C4Ti3V (space group Cmmm), selenium dissolved at low concentration
functional: r2SCAN
enthalpy of solution of Se substituting for C: 1.78 eV
ΔH_sol(Se on C site) at saturation: 2.78 eV
volume change per Se atom substituting for C: 14.4 Å³

C7V8 (space group P4332), selenium dissolved at low concentration
functional: LDA
enthalpy of solution of Se substituting for C: 3.66 eV
ΔH_sol(Se on C site) at saturation: 4.16 eV
volume change per Se atom substituting for C: 13.3 Å³